DFT results

- NH<sub>2</sub> on the 2×1 reconstructed Ge(100) surface terminated by one Cl per dimer atom, undissociated, 0.78 molecules/nm²: HSE06-D3//r2SCAN+rVV10 (remark: not checked against measurements; at best metastable, as a reacted form is lower in r2SCAN+rVV10; a bond of the surface opens) binding energy to the surface (negative if bound) -1.60 eV